DFT results

| Formula | Symmetry | Theory | Remark | Formation energy [eV per atom] |
|---|---|---|---|---|
| rhombohedral ZrSi3C4 | No. 160 | MACE-MPA-0 (machine-learned potential) | - | 0.0 |
| monoclinic Cs3RbLi2P2 | No. 6 | r²SCAN | - | -0.5 |
| tetragonal LaCuNiGe2 | No. 119 | r²SCAN | - | -0.6 |
| tetragonal Be2SnSiP4 | No. 82 | PET-OMAD-S (machine-learned potential) | - | -0.3 |
| VCuAl | P4/nmm | MACE-MPA-0 (machine-learned potential) | - | -0.2 |
| rhombohedral potassium hexafluoroiodate (KIF6) | No. 148 | rMS-RPBEl | doubtful: this method may have relaxed the cell to another structure than the given one | -1.8 |
| monoclinic KGaSe2 | No. 15 | LDA | doubtful: it relaxed to a cell whose proportions differ from the given one's by over 8% | -0.9 |
| Cu2Hg2Sc2TeS5 | P1 | r2SCAN+D3(BJ)+SOC | - | -0.9 |